When Cd₂AgTlCl₈ in #10 is calculated with r²SCAN+rVV10, the Tl 6s orbital occupancy per atom is 1.1, the barycentre of the filled part of the Tl 6s band referenced to the valence band edge Ev is -7.13 eV, the Tl 6p orbital occupancy per atom is 1.3, the Ag 4d orbital occupancy per atom is 9.9, the barycentre of the filled part of the Ag 4d band referenced to the valence band edge Ev is -1.63 eV and the Cd 4d orbital occupancy per atom is 10.
We ran r2SCAN meta-GGA on Nb₄Ti₂Ge₅ in #72 and found that its Ti 3d orbital occupancy per atom is 3.0, its band center ε_3d − EF of occupied Ti states is -1.85 eV, its Nb 4d orbital occupancy per atom is 4.3, its band center ε_4d − EF of occupied Nb states is -2.47 eV, its Ge 4s orbital occupancy per atom is 1.3 and its band center ε_4s − EF of occupied Ge states is -9.38 eV.
When Ru₂V₂Ge in #166 is calculated with r2SCAN meta-GGA, the Ge 4p orbital occupancy per atom is 3.0 and the band center ε_4p − EF of occupied Ge states is -4.87 eV.
We ran r2SCAN meta-GGA on La2CuGe6 in Amm2 and found that its Ge 4s orbital occupancy per atom is 1.4, its band center ε_4s − EF of occupied Ge states is -8.45 eV, its Ge 4p orbital occupancy per atom is 2.7 and its band center ε_4p − EF of occupied Ge states is -3.01 eV.
When Ru₃NiP₈ in #10 is calculated with r2SCAN meta-GGA, the Ni 3d orbital occupancy per atom is 8.7, the band center ε_3d − EF of occupied Ni states is -3.53 eV, the Ru 4d orbital occupancy per atom is 7.3, the band center ε_4d − EF of occupied Ru states is -3.66 eV, the P 3p orbital occupancy per atom is 3.4 and the band center ε_3p − EF of occupied P states is -4.76 eV.
When Mn₂Ag₅F₁₂ in #12 is calculated with r²SCAN+U, the Ag 4d orbital occupancy per atom is 9.8, the barycentre of the filled part of the Ag 4d band referenced to the valence band edge Ev is -1.46 eV, the Mn 3d orbital occupancy per atom is 4.8, the barycentre of the filled part of the Mn 3d band referenced to the valence band edge Ev is -4.60 eV, the F 2p orbital occupancy per atom is 5.7 and the barycentre of the filled part of the F 2p band referenced to the valence band edge Ev is -4.59 eV.
When SnPtRh in #194 is calculated with r2SCAN meta-GGA, the Sn 5p orbital occupancy per atom is 2.5 and the band center ε_5p − EF of occupied Sn states is -4.47 eV.
We ran r2SCAN meta-GGA on Ir₂Lu₂O₇ in #227 and found that its Lu 5d orbital occupancy per atom is 1.1, its band center ε_5d − EF of occupied Lu states is -4.84 eV, its Lu 4f orbital occupancy per atom is 14, its band center ε_4f − EF of occupied Lu states is -3.66 eV, its Ir 5d orbital occupancy per atom is 6.7 and its band center ε_5d − EF of occupied Ir states is -3.24 eV.
We ran r²SCAN+U+rVV10 on Co₂RbCsCl₆ in #15 and found that its Cs 5p orbital occupancy per atom is 6.0, its barycentre of the filled part of the Cs 5p band referenced to the valence band edge Ev is -6.31 eV, its Rb 4p orbital occupancy per atom is 6.0, its barycentre of the filled part of the Rb 4p band referenced to the valence band edge Ev is -8.67 eV, its Co 3d orbital occupancy per atom is 7.2 and its barycentre of the filled part of the Co 3d band referenced to the valence band edge Ev is -2.81 eV.
When AgNb₄O₁₃As in #63 is calculated with r2SCAN meta-GGA, the Ag 4d orbital occupancy per atom is 9.9, the barycentre of the filled part of the Ag 4d band referenced to the valence band edge Ev is -0.92 eV, the Nb 4d orbital occupancy per atom is 2.5, the barycentre of the filled part of the Nb 4d band referenced to the valence band edge Ev is -3.80 eV, the As 4s orbital occupancy per atom is 0.5 and the barycentre of the filled part of the As 4s band referenced to the valence band edge Ev is -9.37 eV.
When Co2Pt2GeSi in P4mm is calculated with r2SCAN meta-GGA, the Co 3d orbital occupancy per atom is 8.0, the band center ε_3d − EF of occupied Co states is -2.09 eV, the Pt 5d orbital occupancy per atom is 9.0, the band center ε_5d − EF of occupied Pt states is -3.95 eV, the Ge 4s orbital occupancy per atom is 1.4 and the band center ε_4s − EF of occupied Ge states is -10.07 eV.
When Cu₂Hf₃Ge₃ in #63 is calculated with r2SCAN meta-GGA, the Hf 5d orbital occupancy per atom is 3.2, the band center ε_5d − EF of occupied Hf states is -2.45 eV, the Cu 3d orbital occupancy per atom is 9.6, the band center ε_3d − EF of occupied Cu states is -4.03 eV, the Ge 4s orbital occupancy per atom is 1.3 and the band center ε_4s − EF of occupied Ge states is -9.62 eV.
We ran r2SCAN meta-GGA on NaY(SO4)2 in P21/m and found that its Y 4d orbital occupancy per atom is 1.1, its barycentre of the filled part of the Y 4d band referenced to the valence band edge Ev is -4.06 eV, its S 3p orbital occupancy per atom is 1.2, its barycentre of the filled part of the S 3p band referenced to the valence band edge Ev is -6.26 eV, its O 2p orbital occupancy per atom is 4.9 and its barycentre of the filled part of the O 2p band referenced to the valence band edge Ev is -2.94 eV.
When InNi₆Mn in #123 is calculated with r2SCAN meta-GGA, the In 5p orbital occupancy per atom is 2.6 and the band center ε_5p − EF of occupied In states is -4.08 eV.
We ran r²SCAN+U on V₂LaSr₃O₈ in #38 and found that its O 2p orbital occupancy per atom is 5.1 and its barycentre of the filled part of the O 2p band referenced to the valence band edge Ev is -3.75 eV.
We ran r2SCAN meta-GGA on LiDyGe in P-62m and found that its Dy 5d orbital occupancy per atom is 2.0, its band center ε_5d − EF of occupied Dy states is -2.06 eV, its Ge 4s orbital occupancy per atom is 1.4, its band center ε_4s − EF of occupied Ge states is -8.04 eV, its Ge 4p orbital occupancy per atom is 3.5 and its band center ε_4p − EF of occupied Ge states is -1.73 eV.
When Fe₂NaRbBr₈ in #12 is calculated with r²SCAN+U+rVV10, the Rb 4p orbital occupancy per atom is 6.0, the barycentre of the filled part of the Rb 4p band referenced to the valence band edge Ev is -9.36 eV, the Fe 3d orbital occupancy per atom is 5.9, the barycentre of the filled part of the Fe 3d band referenced to the valence band edge Ev is -5.43 eV, the Br 4p orbital occupancy per atom is 5.5 and the barycentre of the filled part of the Br 4p band referenced to the valence band edge Ev is -1.34 eV.
We ran r2SCAN meta-GGA on Ir₅Cr₄V in #123 and found that its V 3d orbital occupancy per atom is 3.9, its band center ε_3d − EF of occupied V states is -2.17 eV, its Cr 3d orbital occupancy per atom is 5.0, its band center ε_3d − EF of occupied Cr states is -2.02 eV, its Ir 5d orbital occupancy per atom is 7.9 and its band center ε_5d − EF of occupied Ir states is -3.28 eV.
When Zn₃Cu₅Y₄ in #6 is calculated with r2SCAN meta-GGA, the Y 4d orbital occupancy per atom is 2.4, the band center ε_4d − EF of occupied Y states is -2.12 eV, the Cu 3d orbital occupancy per atom is 9.7, the band center ε_3d − EF of occupied Cu states is -3.22 eV, the Zn 3d orbital occupancy per atom is 9.9 and the band center ε_3d − EF of occupied Zn states is -7.34 eV.
When AuAgPtBa₆ in #163 is calculated with r2SCAN meta-GGA, the Au 5d orbital occupancy per atom is 9.8 and the band center ε_5d − EF of occupied Au states is -4.89 eV.
When C₆H₆N₄O₄ in #9 is calculated with r²SCAN+rVV10, the N 2p orbital occupancy per atom is 2.7 and the barycentre of the filled part of the N 2p band referenced to the valence band edge Ev is -6.91 eV.
We ran r2SCAN meta-GGA on GaCdGd in #189 and found that its Ga 4s orbital occupancy per atom is 1.3, its band center ε_4s − EF of occupied Ga states is -6.46 eV, its Ga 4p orbital occupancy per atom is 2.9 and its band center ε_4p − EF of occupied Ga states is -2.15 eV.
When Y3Ni2Sn4 in C2/m is calculated with r2SCAN meta-GGA, the Sn 5p orbital occupancy per atom is 3.0 and the band center ε_5p − EF of occupied Sn states is -2.79 eV.
When Ni₈LaCaC₂ in #191 is calculated with r2SCAN meta-GGA, the C 2p orbital occupancy per atom is 3.6 and the band center ε_2p − EF of occupied C states is -5.65 eV.
We ran r²SCAN+U on cubic NiLaO₃ and found that its La 5d orbital occupancy per atom is 1.1, its band center ε_5d − EF of occupied La states is -3.31 eV, its La 4f orbital occupancy per atom is 0.2, its band center ε_4f − EF of occupied La states is -2.34 eV, its Ni 3d orbital occupancy per atom is 8.0 and its band center ε_3d − EF of occupied Ni states is -3.93 eV.
We ran r²SCAN+rVV10 on Ag₂SrGeSe₄ in #31 and found that its Ag 4d orbital occupancy per atom is 9.8, its barycentre of the filled part of the Ag 4d band referenced to the valence band edge Ev is -3.61 eV, its Ge 4s orbital occupancy per atom is 1.3, its barycentre of the filled part of the Ge 4s band referenced to the valence band edge Ev is -10.18 eV, its Ge 4p orbital occupancy per atom is 2.2 and its Se 4p orbital occupancy per atom is 4.8.
We ran r²SCAN+rVV10 on La5GeBi2 in Pbam and found that its La 5d orbital occupancy per atom is 2.2, its band center ε_5d − EF of occupied La states is -1.58 eV, its La 4f orbital occupancy per atom is 0.1, its band center ε_4f − EF of occupied La states is -1.42 eV, its Ge 4s orbital occupancy per atom is 1.3 and its band center ε_4s − EF of occupied Ge states is -7.79 eV.
When Bi2Cu2ScO4Te2 in I4/mmm is calculated with r²SCAN+rVV10, the Sc 3d orbital occupancy per atom is 1.1, the band center ε_3d − EF of occupied Sc states is -4.62 eV, the O 2p orbital occupancy per atom is 5.0, the band center ε_2p − EF of occupied O states is -4.38 eV, the Te 5s orbital occupancy per atom is 1.8 and the band center ε_5s − EF of occupied Te states is -11.78 eV.
We ran r²SCAN+rVV10 on AuSeO₃ in #2 and found that its Au 5d orbital occupancy per atom is 9.1, its barycentre of the filled part of the Au 5d band referenced to the valence band edge Ev is -2.77 eV, its Se 4p orbital occupancy per atom is 2.1, its barycentre of the filled part of the Se 4p band referenced to the valence band edge Ev is -5.50 eV, its O 2p orbital occupancy per atom is 4.7 and its barycentre of the filled part of the O 2p band referenced to the valence band edge Ev is -3.79 eV.
When Sc₄SiCSb in #63 is calculated with r2SCAN meta-GGA, the Sb 5s orbital occupancy per atom is 1.6, the band center ε_5s − EF of occupied Sb states is -10.28 eV, the Sb 5p orbital occupancy per atom is 4.0 and the band center ε_5p − EF of occupied Sb states is -3.49 eV.
When CeK₂RbCl₆ in #14 is calculated with r²SCAN+U, the Rb 4p orbital occupancy per atom is 6.0, the barycentre of the filled part of the Rb 4p band referenced to the valence band edge Ev is -10.42 eV, the K 3p orbital occupancy per atom is 6.0, the barycentre of the filled part of the K 3p band referenced to the valence band edge Ev is -13.36 eV, the Ce 5d orbital occupancy per atom is 1.6 and the Ce 4f orbital occupancy per atom is 1.2.
When trigonal Cr₅S₆ is calculated with r2SCAN meta-GGA, the Cr 3d orbital occupancy per atom is 4.8, the band center ε_3d − EF of occupied Cr states is -2.86 eV, the S 3p orbital occupancy per atom is 4.7 and the band center ε_3p − EF of occupied S states is -4.57 eV.